{"formula": "ZrCrSi", "sg": "Pnma", "xc": "r2SCAN", "modulus of elasticity in shear [GPa]": 89, "elastic modulus (E) [GPa]": 216}
{"formula": "Ti₂MoIr₃Ga₃", "sg": "P6₃/mmc", "case": "NM calculation", "xc": "PBE", "modulus of elasticity in shear [GPa]": 36, "elastic modulus (E) [GPa]": 102}
{"formula": "ordered NaIn₀.₅Ga₀.₅Te₂", "sg": "I4̄", "xc": "r2SCAN", "modulus of elasticity in shear [GPa]": 6.9, "elastic modulus (E) [GPa]": 18.9}
{"formula": "Sr4Ag2C6Se5", "sg": "P321", "xc": "r2SCAN+rVV10", "modulus of elasticity in shear [GPa]": 37, "elastic modulus (E) [GPa]": 94}
{"formula": "GdYGa₂Al₂", "sg": "P6̄m2", "xc": "r2SCAN", "modulus of elasticity in shear [GPa]": 56, "elastic modulus (E) [GPa]": 133}
{"formula": "KGdO₂", "sg": "R3̄m", "xc": "r2SCAN", "modulus of elasticity in shear [GPa]": 50.4, "elastic modulus (E) [GPa]": 126}
{"formula": "GdRu", "sg": "Pm3̄m", "xc": "r2SCAN", "modulus of elasticity in shear [GPa]": 45, "elastic modulus (E) [GPa]": 119}
{"formula": "BaLuCuS3", "sg": "Cmcm", "xc": "r2SCAN", "modulus of elasticity in shear [GPa]": 35.3, "elastic modulus (E) [GPa]": 89}